{"compound": "clean Ge(001)-2×1", "system": "reaction BH3(g) → BH2* + H* (dissociative adsorption; BH2 goes to the Ge atom and H to the Ga atom) at the two atoms of one dimer (bare Ge and bare Ga), 2.56 nm² cell", "method": "transition-state theory on r2SCAN+rVV10", "remark": "this method missed its lab check on barriers", "log10(k/s⁻¹) from the adsorbed state at 300 °C": 7.7, "log10(k/s⁻¹) from the adsorbed state at 400 °C": 8.5, "log10(k/s⁻¹) from the adsorbed state at 500 °C": 9.1}